CHf<sub>4</sub>N<sub>2</sub> [I-4m2] | r2SCAN meta-GGA | E<sub>form</sub>: -1.40 eV per atom
Cl<sub>6</sub>K<sub>3</sub>Sc [R-3] | DFT (PBEsol) | E<sub>form</sub>: -2.12 eV per atom
Cl<sub>4</sub>InNaRb<sub>2</sub> [P2/m] | HSE06 hybrid DFT | E<sub>form</sub>: -1.70 eV per atom
Ir<sub>2</sub>PdTi<sub>3</sub> [P4/mmm] | r2SCAN meta-GGA | E<sub>form</sub>: -0.81 eV per atom
Bi<sub>2</sub>CaCu<sub>4</sub> [R-3m] | SOGGA | E<sub>form</sub>: -0.08 eV per atom
Hf2B [R-3m] | DFT-LDA | E<sub>form</sub>: -0.52 eV per atom
C<sub>3</sub>HfSi<sub>2</sub> [Pmm2] | DFT (PBEsol) | E<sub>form</sub>: -0.05 eV per atom
CdCl<sub>6</sub>Rb<sub>2</sub>Sr [Fm-3m] | r2SCAN meta-GGA | E<sub>form</sub>: -2.16 eV per atom
YAl2CNO [R-3m] | r2SCAN meta-GGA | E<sub>form</sub>: -1.74 eV per atom
Mg<sub>3</sub>S<sub>2</sub>Se<sub>3</sub>TeZn<sub>3</sub> [Cm] | DFT (PBEsol) | E<sub>form</sub>: -0.92 eV per atom
BeCd<sub>2</sub>SeTe<sub>2</sub> [P3m1] | DFT (PBEsol) | E<sub>form</sub>: -0.30 eV per atom
W3Ta4Mo5 [Imm2] | r2SCAN+SOC | E<sub>form</sub>: -0.12 eV per atom